Calculated properties

With r2SCAN+rVV10 fit to orders, Monte Carlo, we obtain for GdBrCl (P63mc) a critical temperature of a spin model fitted to magnetic configurations of 325 K.